Simulation summary

Q: What does ωB97M-V/SMD//B3LYP-D4 with no outer waters give for aqueous [Sn(C3H4N2)(H2O)3]²⁺ (distorted seesaw, singlet, ligand bound by 1 ring N, protonated at ring N; ligand, in any protonation state: pyrazole)?
A: The energy of the highest occupied molecular orbital is -10.158 eV, the LUMO level (possibly a diffuse orbital) is 0.211 eV, the solvation free energy (continuum model) is -876.1 kJ mol⁻¹ and the dipole moment relative to the centre of mass is 10.15 D.

Q: What does ωB97M-V/SMD//B3LYP-D4 with no outer waters give for [In(C2H3N)(H2O)5]³⁺ dissolved in water (octahedral, singlet, ligand bound by 1 N; ligand, in any protonation state: acetonitrile)?
A: The energy of the highest occupied molecular orbital is -12.998 eV, the LUMO level (possibly a diffuse orbital) is -0.157 eV, the solvation free energy (continuum model) is -1814.5 kJ mol⁻¹ and the dipole moment relative to the centre of mass is 6.35 D.

Q: What does ωB97M-V/SMD//B3LYP-D4 with no outer waters give for [Zn(SO4)(OH)(H2O)4]⁻ in aqueous solution (octahedral, singlet, ligand bound by 1 sulfuryl O; ligand, in any protonation state: sulfate)?
A: The energy of the highest occupied molecular orbital is -9.774 eV, the LUMO level (possibly a diffuse orbital) is 0.598 eV, the solvation free energy (continuum model) is -391.6 kJ mol⁻¹ and the dipole moment relative to the centre of mass is 10.92 D.

Task: estimate the ωB97M-V/SMD//B3LYP-D4 with no outer waters result for Zn(CH4N2O)(H2O)5²⁺ (aq) (octahedral, singlet, ligand bound by 1 carbonyl O; ligand, in any protonation state: urea).
Answer: energy of the highest occupied molecular orbital -10.396 eV, LUMO level (possibly a diffuse orbital) 0.345 eV, solvation free energy (continuum model) -841.6 kJ mol⁻¹ and dipole moment relative to the centre of mass 6.50 D

Task: estimate the ωB97M-V/SMD//B3LYP-D4 with no outer waters result for [Sn(NH3)(OH)4(H2O)]⁰(aq) (distorted octahedral, singlet).
Answer: energy of the highest occupied molecular orbital -10.624 eV, LUMO level (possibly a diffuse orbital) 0.312 eV, solvation free energy (continuum model) -145.5 kJ mol⁻¹ and electric dipole moment 6.55 D

Q: What does ωB97M-V/SMD//B3LYP-D4 with no outer waters give for the aqueous [Cd(C2H3O2)(H2O)6]⁺ ion (pentagonal bipyramidal, singlet, ligand bound by 1 carboxyl O; ligand, in any protonation state: acetate)?
A: The energy of the highest occupied molecular orbital is -10.295 eV, the LUMO level (possibly a diffuse orbital) is 0.337 eV, the solvation free energy (continuum model) is -374.0 kJ mol⁻¹ and the dipole moment relative to the centre of mass is 15.74 D.

Task: estimate the ωB97M-V/SMD//B3LYP-D4 with no outer waters result for [InCl4(H2O)2]⁻ in aqueous solution (distorted octahedral, singlet).
Answer: energy of the highest occupied molecular orbital -9.952 eV, LUMO level (possibly a diffuse orbital) 0.178 eV, solvation free energy (continuum model) -261.8 kJ mol⁻¹ and dipole moment relative to the centre of mass 11.79 D

Task: estimate the ωB97M-V/SMD//B3LYP-D4 with no outer waters result for [Hf(C2H2O3)(OH)2(H2O)3]⁰(aq) (pentagonal bipyramidal, singlet, ligand bound by 1 alcohol O and 1 carboxyl O; ligand, in any protonation state: glycolate).
Answer: energy of the highest occupied molecular orbital -9.680 eV, LUMO level (possibly a diffuse orbital) 0.599 eV, solvation free energy (continuum model) -235.1 kJ mol⁻¹ and electric dipole moment 20.29 D

Q: What does ωB97M-V/SMD//B3LYP-D4 with no outer waters give for Ga(NH3)3(OH)(H2O)2²⁺ (aq) (octahedral, singlet)?
A: The energy of the highest occupied molecular orbital is -10.765 eV, the LUMO level (possibly a diffuse orbital) is 0.304 eV, the solvation free energy (continuum model) is -924.0 kJ mol⁻¹ and the dipole moment relative to the centre of mass is 7.93 D.

Task: estimate the ωB97M-V/SMD//B3LYP-D4 with no outer waters result for [HfCl3(OH)3]²⁻(aq) (octahedral, singlet).
Answer: energy of the highest occupied molecular orbital -9.527 eV, LUMO level (possibly a diffuse orbital) 0.725 eV, solvation free energy (continuum model) -755.9 kJ mol⁻¹ and dipole moment relative to the centre of mass 1.88 D

Q: What does ωB97M-V/SMD//B3LYP-D4 with no outer waters give for [NbO(H3SiO4)(OH)3(H2O)]⁻ in aqueous solution (distorted octahedral, singlet, ligand bound by 1 O, protonated at O ×3; ligand, in any protonation state: silicate)?
A: The energy of the highest occupied molecular orbital is -10.325 eV, the LUMO level (possibly a diffuse orbital) is 0.650 eV, the solvation free energy (continuum model) is -349.6 kJ mol⁻¹ and the dipole moment relative to the centre of mass is 10.96 D.

Q: What does ωB97M-V/SMD//B3LYP-D4 with no outer waters give for the aqueous CH3S⁻ ion (singlet; ligand, in any protonation state: methanethiolate)?
A: The energy of the highest occupied molecular orbital is -6.916 eV, the LUMO level (possibly a diffuse orbital) is 1.245 eV, the solvation free energy (continuum model) is -248.8 kJ mol⁻¹ and the dipole moment relative to the centre of mass is 3.99 D.

Task: estimate the ωB97M-V/SMD//B3LYP-D4 with no outer waters result for [ZrF(OH)4(H2O)]⁻ in aqueous solution (distorted octahedral, singlet).
Answer: energy of the highest occupied molecular orbital -10.284 eV, LUMO level (possibly a diffuse orbital) 0.682 eV, solvation free energy (continuum model) -370.8 kJ mol⁻¹ and dipole moment relative to the centre of mass 10.61 D

Q: What does ωB97M-V/SMD//B3LYP-D4 with no outer waters give for aqueous [NbCl5(H2O)] (octahedral, singlet)?
A: The energy of the highest occupied molecular orbital is -10.786 eV, the LUMO level (possibly a diffuse orbital) is -2.243 eV, the solvation free energy (continuum model) is -51.0 kJ mol⁻¹ and the electric dipole moment is 6.61 D.

Q: What does ωB97M-V/SMD//B3LYP-D4 with no outer waters give for the aqueous species C6H6O3 (singlet, protonated at phenolic O; ligand, in any protonation state: maltolate)?
A: The energy of the highest occupied molecular orbital is -8.840 eV, the LUMO level (possibly a diffuse orbital) is 0.680 eV, the solvation free energy (continuum model) is -30.5 kJ mol⁻¹ and the electric dipole moment is 6.13 D.

Q: What does ωB97M-V/SMD//B3LYP-D4 with no outer waters give for the aqueous [Fe(C2H2O2S)(H2O)4]⁺ ion (octahedral, sextet, ligand bound by 1 carboxyl O and 1 thiol S; ligand, in any protonation state: thioglycolate) (remark: a ligand is largely a radical, so the oxidation state is only formal)?
A: The energy of the highest occupied molecular orbital is -9.146 eV, the LUMO level (possibly a diffuse orbital) is -1.922 eV, the solvation free energy (continuum model) is -406.5 kJ mol⁻¹ and the dipole moment relative to the centre of mass is 18.62 D.

Task: estimate the ωB97M-V/SMD//B3LYP-D4 with no outer waters result for [GeCl4]⁰(aq) (tetrahedral, singlet).
Answer: energy of the highest occupied molecular orbital -11.897 eV, LUMO level (possibly a diffuse orbital) -0.634 eV, solvation free energy (continuum model) 2.1 kJ mol⁻¹ and electric dipole moment 0.00 D

Task: estimate the ωB97M-V/SMD//B3LYP-D4 with no outer waters result for aqueous [BOF3]²⁻ (tetrahedral, singlet).
Answer: energy of the highest occupied molecular orbital -8.820 eV, LUMO level (possibly a diffuse orbital) 0.990 eV, solvation free energy (continuum model) -1025.0 kJ mol⁻¹ and dipole moment relative to the centre of mass 5.09 D

Task: estimate the ωB97M-V/SMD//B3LYP-D4 with no outer waters result for [Co(SO4)(OH)(H2O)4]⁻ in aqueous solution (octahedral, quartet, ligand bound by 1 sulfuryl O; ligand, in any protonation state: sulfate).
Answer: energy of the highest occupied molecular orbital -9.154 eV, LUMO level (possibly a diffuse orbital) 0.662 eV, solvation free energy (continuum model) -394.6 kJ mol⁻¹ and dipole moment relative to the centre of mass 10.42 D

Q: What does ωB97M-V/SMD//B3LYP-D4 with no outer waters give for the aqueous C2H3O2S⁻ ion (singlet, protonated at thiol S; ligand, in any protonation state: thioglycolate)?
A: The energy of the highest occupied molecular orbital is -8.897 eV, the LUMO level (possibly a diffuse orbital) is 0.992 eV, the solvation free energy (continuum model) is -280.7 kJ mol⁻¹ and the dipole moment relative to the centre of mass is 8.88 D.

Task: estimate the ωB97M-V/SMD//B3LYP-D4 with no outer waters result for the aqueous [FeF(OH)(H2O)4]⁺ ion (octahedral, sextet).
Answer: energy of the highest occupied molecular orbital -10.861 eV, LUMO level (possibly a diffuse orbital) -0.969 eV, solvation free energy (continuum model) -423.8 kJ mol⁻¹ and dipole moment relative to the centre of mass 15.71 D

Q: What does ωB97M-V/SMD//B3LYP-D4 with no outer waters give for [Cu(C5H8NO2)(H2O)]⁰(aq) (distorted T-shaped, singlet, ligand bound by 1 amine N and 1 carboxyl O; ligand, in any protonation state: L-prolinate)?
A: The energy of the highest occupied molecular orbital is -8.270 eV, the LUMO level (possibly a diffuse orbital) is 0.630 eV, the solvation free energy (continuum model) is -148.8 kJ mol⁻¹ and the electric dipole moment is 15.16 D.

Task: estimate the ωB97M-V/SMD//B3LYP-D4 with no outer waters result for [Zr(CH4N2O)(OH)4(H2O)]⁰(aq) (distorted octahedral, singlet, ligand bound by 1 carbonyl O; ligand, in any protonation state: urea).
Answer: energy of the highest occupied molecular orbital -10.235 eV, LUMO level (possibly a diffuse orbital) 0.636 eV, solvation free energy (continuum model) -182.4 kJ mol⁻¹ and electric dipole moment 14.67 D

Q: What does ωB97M-V/SMD//B3LYP-D4 with no outer waters give for the aqueous [In(C5H7NO4)(H2O)3]⁺ ion (distorted octahedral, singlet, ligand bound by 1 amine N and 2 carboxyl O; ligand, in any protonation state: L-glutamate)?
A: The energy of the highest occupied molecular orbital is -10.145 eV, the LUMO level (possibly a diffuse orbital) is 0.142 eV, the solvation free energy (continuum model) is -525.2 kJ mol⁻¹ and the dipole moment relative to the centre of mass is 22.45 D.